Calculated properties

r2SCAN+rVV10 run on clean GaAs(111)A-2×2, neutral Be atom on Ga's site, 1.66 nm² cell (remark: a carrier lies partly on the slab's underside) finished: Bader charge of the Be atom (in the top atomic layer) = 1.56 e, Bader charge of the Be atom (in the third atomic layer) = 1.57 e, Bader charge of the Be atom (in the fifth atomic layer) = 1.58 e
r2SCAN+rVV10 run on clean AlAs (110) facet, neutral Be atom on Al's site, 1.36 nm² cell finished: Bader charge of the Be atom (in the top atomic layer) = 1.58 e, Bader charge of the Be atom (in the second atomic layer) = 1.58 e, Bader charge of the Be atom (in the third atomic layer) = 1.57 e, Bader charge of the Be atom (in the fourth atomic layer) = 1.58 e, Bader charge of the Be atom (in the sixth atomic layer) = 1.58 e